DFT results

When an ordered monolayer of C6H6O (R-OH → RO* + H*, R = phenyl, H* on a surface anion) on uncoated wurtzite-phase ZnO (10-10) (molecular coverage 2.98 nm⁻², 1 per periodic cell) is calculated with BEEF-vdW on rev-vdW-DF2 geometries (remark: this kind of calculation missed its lab check; such changes were mostly too negative), the coating-induced work function change Δφ from the vacuum level shift under flat-band conditions is -0.56 eV.
We ran optB88-vdW on rev-vdW-DF2 geometries on an ordered monolayer of the alkyne C10H18 (R-C≡CH → RCC* + ½ H2, R = octyl) on clean Ag(111) (molecular coverage 3.97 nm⁻², 2 per periodic cell) (remark: this kind of calculation missed its lab check; such changes were mostly too negative; noisy by about 0.05 eV) and found that its ΔΦ is -1.35 eV.
When an ordered monolayer of the carboxylic acid C13H26O2 (R-COOH → RCOO* + ½ H2, R = dodecyl) on clean Al(111) (molecular coverage 3.63 nm⁻², 1 per periodic cell) is calculated with r2SCAN+rVV10 on rev-vdW-DF2 geometries (remark: this kind of calculation missed its lab check; such changes were mostly too negative; a thicker slab binds a little more weakly), the ΔΦ is -1.62 eV.
We ran BEEF-vdW on rev-vdW-DF2 geometries on an ordered monolayer of the phosphonic acid C2H7O3P (R-PO(OH)2 → RPO3H* + H*, R = ethyl, H* on a surface anion) on unfunctionalized AlN(10-10) (molecular coverage 3.24 nm⁻², 1 per periodic cell) (remark: this kind of calculation missed its lab check; such changes were mostly too negative; protons moved, so the layer isn't quite the equation's product) and found that its coating-induced work function change Δφ from the vacuum level shift under flat-band conditions is 0.89 eV.
When an ordered monolayer of the amine C4H11N (R-NH2 → RNH2*, R = butyl) on adsorbate-free θ-phase TaN(0001) with Ta as the top layer (molecular coverage 5.38 nm⁻², 2 per periodic cell) is calculated with r2SCAN+rVV10 on rev-vdW-DF2 geometries (remark: this kind of calculation missed its lab check; such changes were mostly too negative), the ΔΦ is -3.35 eV.
When an ordered monolayer of the sulfonic acid C8H18O3S (R-SO3H → RSO3* + H*, R = octyl, H* on a surface anion) on clean β-Ga2O3(010) (molecular coverage 1.46 nm⁻², 1 per periodic cell) is calculated with optB88-vdW on rev-vdW-DF2 geometries (remark: this kind of calculation missed its lab check; such changes were mostly too negative), the coating-induced work function change Δφ from the vacuum level shift under flat-band conditions is -0.75 eV.
We ran rev-vdW-DF2 on an ordered monolayer of the phosphonic acid C10H6F17O3P (R-PO(OH)2 → RPO3* + H2, R = 1H,1H,2H,2H-perfluorodecyl) on bare Au(111) (3.43 molecules per nm², 1 per cell) (remark: this kind of calculation missed its lab check; such changes were mostly too negative; without the herringbone reconstruction) and found that its ΔΦ is 1.88 eV.
We ran optB88-vdW on rev-vdW-DF2 geometries on an ordered monolayer of the alkene C20H40 (Ge-H* + R-CH=CH2 → Ge-CH2CH2R*, R = octadecyl) on hydrogen-terminated germanium (111) surface with a single hydrogen atom on every outermost germanium atom (molecular coverage 3.61 nm⁻², 1 per periodic cell) (remark: this kind of calculation missed its lab check; such changes were mostly too negative) and found that its coating-induced work function change Δφ from the vacuum level shift under flat-band conditions is -0.71 eV.
We ran r2SCAN+rVV10 on rev-vdW-DF2 geometries on an ordered monolayer of the amine C12H27N (R-NH2 → RNH2*, R = dodecyl) on clean Ta(110) (molecular coverage 3.72 nm⁻², 2 per periodic cell) (remark: this kind of calculation missed its lab check; such changes were mostly too negative) and found that its ΔΦ is -2.73 eV.
We ran BEEF-vdW on rev-vdW-DF2 geometries on an ordered monolayer of the thiol C12H10S (R-SH → RS* + ½ H2, R = biphenyl-4-yl) on clean Co(0001) (molecular coverage 3.17 nm⁻², 1 per periodic cell) (remark: this kind of calculation missed its lab check; such changes were mostly too negative) and found that its ΔΦ is -1.21 eV.
We ran optB88-vdW on rev-vdW-DF2 geometries on an ordered monolayer of the phosphonic acid C8H19O3P (R-PO(OH)2 → RPO3H* + ½ H2, R = octyl) on clean Cu(110) (molecular coverage 4.46 nm⁻², 2 per periodic cell) (remark: this kind of calculation missed its lab check; such changes were mostly too negative; noisy by about 0.05 eV; a thicker slab binds a little more weakly) and found that its ΔΦ is -0.41 eV.
When an ordered monolayer of the phosphonic acid C12H11O3P (R-PO(OH)2 → RPO3H* + H*, R = biphenyl-4-yl, H* on a surface anion) on clean monoclinic ZrO2(-111) (molecular coverage 4.51 nm⁻², 2 per periodic cell) is calculated with rev-vdW-DF2 (remark: this kind of calculation missed its lab check; such changes were mostly too negative; a proton has passed between the heads, so the equation gives their average form), the coating-induced work function change Δφ from the vacuum level shift under flat-band conditions is -1.36 eV.
When an ordered monolayer of the alkyne C8H6 (R-C≡CH → RCC* + ½ H2, R = phenyl) on bare Ir(111) (3.93 molecules per nm², 2 per cell) is calculated with rev-vdW-DF2 (remark: this kind of calculation missed its lab check; such changes were mostly too negative), the ΔΦ is -2.32 eV.
When an ordered monolayer of the carboxylic acid C12H22O2 (R-COOH → RCOO* + H*, R = undec-10-enyl, H* on a surface anion) on uncoated rutile-phase TiO2(110) (molecular coverage 5.23 nm⁻², 2 per periodic cell) is calculated with optB88-vdW on rev-vdW-DF2 geometries (remark: this kind of calculation missed its lab check; sensitive to the slab's thickness; such changes were mostly too negative; not every molecule is bonded to the surface; protons moved, so the layer isn't quite the equation's product), the coating-induced work function change Δφ from the vacuum level shift under flat-band conditions is -1.55 eV.
When an ordered monolayer of C6H6O (R-OH → RO* + ½ H2, R = phenyl) on clean W(110) (molecular coverage 3.54 nm⁻², 1 per periodic cell) is calculated with rev-vdW-DF2 (remark: this kind of calculation missed its lab check; such changes were mostly too negative), the ΔΦ is -1.13 eV.
We ran r2SCAN+rVV10 on rev-vdW-DF2 geometries on an ordered monolayer of the sulfonic acid C6H6O3S (R-SO3H → RSO3* + ½ H2, R = phenyl) on unfunctionalized TiN(100) (molecular coverage 3.2 nm⁻², 2 per periodic cell) (remark: this kind of calculation missed its lab check; such changes were mostly too negative) and found that its ΔΦ is 0.64 eV.
When an ordered monolayer of the carboxylic acid C7HF5O2 (R-COOH → RCOO* + ½ H2, R = pentafluorophenyl) on clean Pt(111) (molecular coverage 3 nm⁻², 1 per periodic cell) is calculated with r2SCAN+rVV10 on rev-vdW-DF2 geometries (remark: this kind of calculation missed its lab check; such changes were mostly too negative), the ΔΦ is -0.47 eV.
We ran BEEF-vdW on rev-vdW-DF2 geometries on an ordered monolayer of the carboxylic acid C19H38O2 (R-COOH → RCOO* + H*, R = octadecyl, H* on a surface anion) on bare rutile SnO2(110) (3.11 molecules per nm², 2 per cell) (remark: this kind of calculation missed its lab check; sensitive to the slab's thickness; such changes were mostly too negative) and found that its coating-induced work function change Δφ from the vacuum level shift under flat-band conditions is -1.66 eV.
When an ordered monolayer of the phosphonic acid C12H27O3P (R-PO(OH)2 → RPO3H* + H*, R = dodecyl, H* on a surface anion) on bare (1-102) surface of α-Al2O3 (molecular coverage 4.11 nm⁻², 1 per periodic cell) is calculated with rev-vdW-DF2 (remark: this kind of calculation missed its lab check; such changes were mostly too negative), the coating-induced work function change Δφ from the vacuum level shift under flat-band conditions is -1.14 eV.
We ran optB88-vdW on rev-vdW-DF2 geometries on an ordered monolayer of the sulfonic acid C10H5F17O3S (R-SO3H → RSO3* + ½ H2, R = 1H,1H,2H,2H-perfluorodecyl) on bare Ru(0001) (3.17 molecules per nm², 2 per cell) (remark: this kind of calculation missed its lab check; such changes were mostly too negative; noisy by about 0.05 eV) and found that its ΔΦ is -0.79 eV.
We ran BEEF-vdW on rev-vdW-DF2 geometries on an ordered monolayer of the carboxylic acid C11H5F17O2 (R-COOH → RCOO* + ½ H2, R = 1H,1H,2H,2H-perfluorodecyl) on bare CoSi2(111), ending in a Si-Co-Si trilayer (molecular coverage 2.34 nm⁻², 2 per periodic cell) (remark: this kind of calculation missed its lab check; such changes were mostly too negative) and found that its ΔΦ is -1.04 eV.
When an ordered monolayer of the phosphonic acid C4H11O3P (R-PO(OH)2 → RPO3* + H2, R = butyl) on clean Rh(111) (molecular coverage 3.22 nm⁻², 1 per periodic cell) is calculated with rev-vdW-DF2 (remark: this kind of calculation missed its lab check; such changes were mostly too negative), the ΔΦ is -0.75 eV.
We ran rev-vdW-DF2 on an ordered monolayer of the sulfonic acid C18H38O3S (R-SO3H → RSO3* + H*, R = octadecyl, H* on a surface anion) on bare tetragonal SrTiO3(001), SrO-ended (molecular coverage 4.95 nm⁻², 3 per periodic cell) (remark: this kind of calculation missed its lab check; such changes were mostly too negative) and found that its coating-induced work function change Δφ from the vacuum level shift under flat-band conditions is 1.95 eV.
When an ordered monolayer of the phosphonic acid C8H19O3P (R-PO(OH)2 → RPO3H* + H*, R = octyl, H* on a surface anion) on unfunctionalized GaN(10-10) (molecular coverage 3.04 nm⁻², 1 per periodic cell) is calculated with rev-vdW-DF2 (remark: this kind of calculation missed its lab check; such changes were mostly too negative; protons moved, so the layer isn't quite the equation's product), the coating-induced work function change Δφ from the vacuum level shift under flat-band conditions is 0.48 eV.
When an ordered monolayer of C6H6O (R-OH → RO* + ½ H2, R = phenyl) on clean Mo(110) (molecular coverage 3.58 nm⁻², 1 per periodic cell) is calculated with optB88-vdW on rev-vdW-DF2 geometries (remark: this kind of calculation missed its lab check; such changes were mostly too negative; noisy by about 0.05 eV; a ring has leant over, and binds through its carbons), the ΔΦ is -1.16 eV.
We ran optB88-vdW on rev-vdW-DF2 geometries on an ordered monolayer of the thiol C10H5F17S (R-SH → RS* + ½ H2, R = 1H,1H,2H,2H-perfluorodecyl) on bare TiC(100) (3.06 molecules per nm², 2 per cell) (remark: this kind of calculation missed its lab check; such changes were mostly too negative; noisy by about 0.05 eV) and found that its ΔΦ is -0.12 eV.
When an ordered monolayer of the aminosilane C22H49NSi (O-H* + R-SiMe2(NMe2) → O-SiMe2R* + HNMe2, R = octadecyl) on Si(111), with one OH on each top Si atom (molecular coverage 2.61 nm⁻², 1 per periodic cell) is calculated with rev-vdW-DF2 (remark: this kind of calculation missed its lab check; such changes were mostly too negative), the coating-induced work function change Δφ from the vacuum level shift under flat-band conditions is -0.19 eV.
When an ordered monolayer of the phosphonic acid C6H7O3P (R-PO(OH)2 → RPO3H* + H*, R = phenyl, H* on a surface anion) on pristine (0001) surface of hexagonal La2O3 (molecular coverage 4.99 nm⁻², 2 per periodic cell) is calculated with rev-vdW-DF2 (remark: this kind of calculation missed its lab check; such changes were mostly too negative; protons moved, so the layer isn't quite the equation's product; includes a rearrangement of the surface), the coating-induced work function change Δφ from the vacuum level shift under flat-band conditions is -0.41 eV.